First-principles data

Formula & Space group & Theory & Result \\
\hline
Rb2SrMnBr6 & Fm-3m & r2SCAN+U+rVV10 & per-atom electron population of the occupied Rb(4p) states 6.0; band center ε_4p − E$_{VBM}$ of occupied Rb states -9.81 eV; per-atom electron population of the occupied Mn(3d) states 5.2; band center ε_3d − E$_{VBM}$ of occupied Mn states -2.85 eV; per-atom electron population of the occupied Br(4p) states 5.7; band center ε_4p − E$_{VBM}$ of occupied Br states -1.41 eV \\
Pd$_2$RhSn & P4/mmm, no. 123 & r2SCAN meta-GGA & per-atom electron population of the occupied Sn(5p) states 2.4; DOS-weighted average of E − E$_F$ over occupied Sn 5p states -4.17 eV \\
Co$_4$Hf$_5$Zn & P4/mmm, no. 123 & r2SCAN meta-GGA & per-atom electron population of the occupied Hf(5d) states 3.2; DOS-weighted average of E − E$_F$ over occupied Hf 5d states -2.45 eV; per-atom electron population of the occupied Co(3d) states 7.7; DOS-weighted average of E − E$_F$ over occupied Co 3d states -2.51 eV; per-atom electron population of the occupied Zn(3d) states 9.9; DOS-weighted average of E − E$_F$ over occupied Zn 3d states -7.33 eV \\
CoNi$_6$Sn & P$\bar{6}$m2, no. 187 & r2SCAN meta-GGA & per-atom electron population of the occupied Sn(5p) states 3.2; DOS-weighted average of E − E$_F$ over occupied Sn 5p states -4.82 eV \\
C$_8$H$_8$N$_4$S & P$\bar{1}$, no. 2 & r2SCAN+rVV10 & per-atom electron population of the occupied S(3p) states 4.4; band center ε_3p − E$_{VBM}$ of occupied S states -1.66 eV \\
Td-IrNbTe$_4$ & - & r2SCAN+rVV10 & per-atom electron population of the occupied Ir(5d) states 8.0; DOS-weighted average of E − E$_F$ over occupied Ir 5d states -3.57 eV; per-atom electron population of the occupied Nb(4d) states 4.3; DOS-weighted average of E − E$_F$ over occupied Nb 4d states -2.87 eV; per-atom electron population of the occupied Te(5s) states 1.8; DOS-weighted average of E − E$_F$ over occupied Te 5s states -11.72 eV \\
B$_4$TbW & Pbam, no. 55 & r2SCAN meta-GGA & per-atom electron population of the occupied Tb(5d) states 2.1; band center ε_5d − E$_{VBM}$ of occupied Tb states -3.77 eV; per-atom electron population of the occupied W(5d) states 4.7; band center ε_5d − E$_{VBM}$ of occupied W states -3.29 eV; per-atom electron population of the occupied B(2p) states 2.5; band center ε_2p − E$_{VBM}$ of occupied B states -4.41 eV \\
As$_3$InPd$_4$Sr$_2$ & P$\bar{4}$m2, no. 115 & r2SCAN meta-GGA & per-atom electron population of the occupied Pd(4d) states 9.4; DOS-weighted average of E − E$_F$ over occupied Pd 4d states -3.24 eV; per-atom electron population of the occupied In(5s) states 1.3; DOS-weighted average of E − E$_F$ over occupied In 5s states -5.71 eV; per-atom electron population of the occupied In(5p) states 2.1; per-atom electron population of the occupied As(4s) states 1.7 \\
SeTe$_3$ & C2/m, no. 12 & r2SCAN+rVV10 & per-atom electron population of the occupied Te(5s) states 1.9; DOS-weighted average of E − E$_F$ over occupied Te 5s states -11.54 eV; per-atom electron population of the occupied Te(5p) states 3.9; DOS-weighted average of E − E$_F$ over occupied Te 5p states -3.40 eV; per-atom electron population of the occupied Se(4p) states 4.3; DOS-weighted average of E − E$_F$ over occupied Se 4p states -3.39 eV \\
C$_9$H$_9$Br$_2$CuN$_2$ & C2/m, no. 12 & r2SCAN+rVV10 & per-atom electron population of the occupied C(2p) states 2.7; band center ε_2p − E$_{VBM}$ of occupied C states -6.53 eV; per-atom electron population of the occupied Br(4p) states 5.6; band center ε_4p − E$_{VBM}$ of occupied Br states -2.99 eV \\
DyGaO3 & Pnma & r2SCAN meta-GGA & per-atom electron population of the occupied Dy(5d) states 1.2; band center ε_5d − E$_{VBM}$ of occupied Dy states -2.34 eV; per-atom electron population of the occupied Ga(4s) states 0.5; band center ε_4s − E$_{VBM}$ of occupied Ga states -5.55 eV; per-atom electron population of the occupied Ga(4p) states 0.7; band center ε_4p − E$_{VBM}$ of occupied Ga states -3.28 eV \\
AsSe$_6$Sn$_4$ & Cc, no. 9 & r2SCAN+rVV10 & per-atom electron population of the occupied Sn(5s) states 1.8; DOS-weighted average of E − E$_F$ over occupied Sn 5s states -6.04 eV; per-atom electron population of the occupied Sn(5p) states 1.8; per-atom electron population of the occupied As(4s) states 1.7; DOS-weighted average of E − E$_F$ over occupied As 4s states -11.40 eV; per-atom electron population of the occupied As(4p) states 3.0 \\
CsAgZnS2 & Cmme & r2SCAN+rVV10 & per-atom electron population of the occupied S(3p) states 5.2; band center ε_3p − E$_{VBM}$ of occupied S states -2.33 eV \\
In$_7$Te & Fm$\bar{3}$m, no. 225 & r2SCAN meta-GGA & per-atom electron population of the occupied In(5s) states 1.4; DOS-weighted average of E − E$_F$ over occupied In 5s states -4.36 eV; per-atom electron population of the occupied In(5p) states 1.6; DOS-weighted average of E − E$_F$ over occupied In 5p states -3.71 eV; per-atom electron population of the occupied Te(5s) states 1.8; DOS-weighted average of E − E$_F$ over occupied Te 5s states -11.28 eV \\
O$_5$V$_2$ & C2/m, no. 12 & r2SCAN+rVV10 & per-atom electron population of the occupied V(3d) states 2.9; band center ε_3d − E$_{VBM}$ of occupied V states -3.40 eV; per-atom electron population of the occupied O(2p) states 4.7; band center ε_2p − E$_{VBM}$ of occupied O states -2.49 eV \\
Ba2NiGe3 & Fmmm & r2SCAN meta-GGA & per-atom electron population of the occupied Ba(5p) states 6.0; DOS-weighted average of E − E$_F$ over occupied Ba 5p states -13.55 eV; per-atom electron population of the occupied Ni(3d) states 9.0; DOS-weighted average of E − E$_F$ over occupied Ni 3d states -1.48 eV; per-atom electron population of the occupied Ge(4s) states 1.5; DOS-weighted average of E − E$_F$ over occupied Ge 4s states -8.26 eV \\
Ag$_2$CuF$_8$Mn & C2, no. 5 & r2SCAN+U & per-atom electron population of the occupied F(2p) states 5.7; DOS-weighted average of E − E$_F$ over occupied F 2p states -4.16 eV \\
Cl$_{12}$Cu$_5$Fe & P$\bar{1}$, no. 2 & r2SCAN+U+rVV10 & per-atom electron population of the occupied Cu(3d) states 9.3; band center ε_3d − E$_{VBM}$ of occupied Cu states -3.95 eV; per-atom electron population of the occupied Fe(3d) states 6.2; band center ε_3d − E$_{VBM}$ of occupied Fe states -3.48 eV; per-atom electron population of the occupied Cl(3p) states 5.5; band center ε_3p − E$_{VBM}$ of occupied Cl states -2.82 eV \\
AlLa$_2$Te & Cmcm, no. 63 & r2SCAN+rVV10 & per-atom electron population of the occupied Te(5s) states 1.6; DOS-weighted average of E − E$_F$ over occupied Te 5s states -12.00 eV; per-atom electron population of the occupied Te(5p) states 4.4; DOS-weighted average of E − E$_F$ over occupied Te 5p states -3.76 eV \\
Cu$_4$Ir$_2$La$_3$ & C2/m, no. 12 & r2SCAN meta-GGA & per-atom electron population of the occupied Cu(3d) states 9.7; DOS-weighted average of E − E$_F$ over occupied Cu 3d states -3.10 eV \\
MnZr2N3 & Immm & r2SCAN meta-GGA & per-atom electron population of the occupied Mn(3d) states 5.5; DOS-weighted average of E − E$_F$ over occupied Mn 3d states -3.34 eV; per-atom electron population of the occupied Zr(4d) states 2.3; DOS-weighted average of E − E$_F$ over occupied Zr 4d states -4.60 eV; per-atom electron population of the occupied N(2p) states 4.2; DOS-weighted average of E − E$_F$ over occupied N 2p states -5.21 eV \\
Al$_3$Cu$_2$Hf$_2$NiSc & Amm2, no. 38 & r2SCAN meta-GGA & per-atom electron population of the occupied Cu(3d) states 9.6; DOS-weighted average of E − E$_F$ over occupied Cu 3d states -3.62 eV; per-atom electron population of the occupied Al(3p) states 2.6; DOS-weighted average of E − E$_F$ over occupied Al 3p states -3.05 eV \\
B$_2$CaCo$_2$ & Fddd, no. 70 & r2SCAN meta-GGA & per-atom electron population of the occupied Co(3d) states 7.9; DOS-weighted average of E − E$_F$ over occupied Co 3d states -2.23 eV; per-atom electron population of the occupied B(2p) states 2.7; DOS-weighted average of E − E$_F$ over occupied B 2p states -3.34 eV \\
BaGdLiO$_3$ & Cmcm, no. 63 & r2SCAN meta-GGA & per-atom electron population of the occupied O(2p) states 5.2; band center ε_2p − E$_{VBM}$ of occupied O states -1.39 eV \\